DFT results

HSE06 predicts that In2AlGaSe6 (space group P1) (+1.5% uniaxial strain along [001]) has a calculated band gap of 2.00 eV.

r²SCAN predicts that Zr8W (space group I4/mmm) (-1% biaxial strain in the (001) plane) has a calculated band gap of 0.00 eV.